{"formula": "β-tin", "sg": "I4₁/amd", "case": "biaxially strained by +1.6% in the (100) plane", "xc": "MACE-MPA-0 (machine-learned potential)", "min. optical phonon freq. at Γ (imag. as negative) [cm^-1]": 45.82}